Within TASK, an O vacancy with added 2 H near the interface of amorphous Al2O3 on amorphous InGaZnO4 (6.6 Å into the amorphous InGaZnO4 from interface 2) (remark: one site in one model; shallow levels aren't counted; the passivant doesn't stay bonded at the defect; a nearby site is lower; a lower state of another sort isn't counted; includes a wider rearrangement of the stack) is found to have a q(E$_{F}$ = E$_{VBM}$), a-InGaZnO$_{4}$ of 4 e and a charge state of lowest formation energy at the conduction band minimum of amorphous InGaZnO$_{4}$ of 2 e.
Within DFT (r2SCAN), V_O with added N near the a-SiO$_{2}$/a-InGaZnO$_{4}$ interface (depth in a-InGaZnO$_{4}$ = 2.2 Å, relative to interface 1) (remark: one site in one model; shallow levels aren't counted; a nearby site is lower; a lower state of another sort isn't counted; includes a wider rearrangement of the stack) is found to have a q(E$_{F}$ = E$_{VBM}$), a-InGaZnO$_{4}$ of 4 e and a charge state of lowest formation energy at the conduction band minimum of amorphous InGaZnO$_{4}$ of -1 e.